DFT results

Li2PdH3 (space group Immm, orthorhombic); isotropic Eliashberg theory in r2SCAN; Tc (iso. Eliashberg, r2SCAN): 15.0 K
Li3Al (space group I4/mmm, tetragonal); isotropic Eliashberg theory in r2SCAN; Tc (iso. Eliashberg, r2SCAN): 1.8 K
Lu3Th (space group Pm-3m, cubic); isotropic Eliashberg theory in r2SCAN; Tc (iso. Eliashberg, r2SCAN): 1.5 K
Hf3MoTc2Ge3 (space group Amm2); isotropic Eliashberg theory in r2SCAN; Tc (iso. Eliashberg, r2SCAN): 0.5 K
LaCd2 (space group P6/mmm, hexagonal); isotropic Eliashberg theory in r2SCAN; Tc (iso. Eliashberg, r2SCAN): 3.8 K
YRh2 (space group Fd-3m); isotropic Eliashberg theory in r2SCAN; Tc (iso. Eliashberg, r2SCAN): 0.0 K